First-principles data

reduced-density amorphous InGaZnO$_4$ (ρ = 5.24 g cm⁻³), Zn atom (bonded to 4 O; 3.65 Å from the defect) at an O vacancy holding two H (charge 0; as two H on metals; the missing O was bonded to 2 Ga and 1 Zn; nearest metals Zn at 1.7 Å, Ga at 2.0 Å, Ga at 2.7 Å, Zn at 2.8 Å and Zn at 3.5 Å)
functional: LAK on r²SCAN geometries
remark: such values missed their lab check; a learned potential made the glass; includes a lasting rearrangement of the glass
quadrupole coupling C_Q of ⁶⁷Zn: 34.9 MHz

the reaction CH3CH(CH3)OH* → CH3CH(CH3)O* + H* on Ru(0001) precovered with 1.9 (EtCp) per nm², 1.59 nm² cell
functional: harmonic transition-state theory on rev-vdW-DF2
remark: this method missed its lab check on clean surfaces' barriers; any barrier to entering the layer is left out; may be too fast, as any rise to the separated fragments isn't counted
log10 of the reaction probability per collision from the gas (300 °C, if the layer doesn't block it): -0.3

gaseous NiH(acac)⁺, doublet, cation of: (acetylacetonato)hydridonickel
functional: B2GP-PLYP-D3(BJ)//ωB97X-D3(BJ)
remark: spin-contaminated
electronic energy of the quartet relative to the doublet: 0.05 eV

C$_2$H$_6$ on the hydroxylated (-111) facet of monoclinic-phase HfO$_2$ bearing both terminal (2.3 nm⁻²) and bridging (2.3 nm⁻²) OH, molecularly adsorbed at 0.76 per nm²
functional: ωB97M-V//r²SCAN+rVV10
remark: not checked against measurements
adsorption energy (negative if bound): -0.41 eV